We ran HSE06 on GeNb2C2Sn in No. 119 and found that its calculated band-gap energy is 0.00 eV.
We ran PBEsol on FePd6Co in No. 123 (remark: doubtful) and found that its magnetocrystalline anisotropy energy (positive for an easy axis) is -0.046 meV per atom and its magnetocrystalline anisotropy energy per unit volume (positive values favor an easy axis) is -0.527 MJ/m³.
We ran LDA on SbBSe in No. 166 (+3% (0001) biaxial strain) and found that its density of states within about 0.2 eV of the Fermi energy is 0.150 states/eV per atom.
When CdPd2Ag in No. 225 is calculated with PBEsol, the calculated band-gap energy is 0.00 eV.